Within DFT-r2SCAN, orthorhombic YSc3Se4 in Cmmm, orthorhombic is found to have a stiffness matrix element C44 of 24.0 GPa, a stiffness matrix element C55 of 90.8 GPa and a stiffness matrix element C66 of 23.6 GPa. Within DFT-r2SCAN, the 193Ir Mössbauer effect in hexagonal V3Ir2Ga3 in P-62m, hexagonal is found to have an iridium isomer shift referenced to metallic iridium of 1.45 mm/s.